Computed values

crystal & system & theory & remark & +1/0 CTL referenced to the 4H-SiC VBM [eV] \\
\hline
boron in place of carbon close to where SiO$_2$ meets the polar surfaces of the 4H polytype of SiC & 3.8 Å deep in 4H-SiC, interface 1, Si-face (0001) 4H-SiC/SiO$_2$ & TASK & one site in one model; one charge is only metastable; the same calculation in HSE06 missed its lab check & -0.16 \\